Simulation summary

We ran DFT-PBEsol on InGaS$_{2}$Se in Cm (+1.5% biaxial strain in the (001) plane) (remark: without LO-TO splitting) and found that its highest zone-center phonon frequency is 318 cm-1.